First-principles data

Crystal & Symmetry & Functional & Density of states within about 0.2 eV of the Fermi energy [states/eV per atom] \\
\hline
PdIn$_4$Sb (palladium indium antimonide) & #12 & HSE06 hybrid DFT & 0.368 \\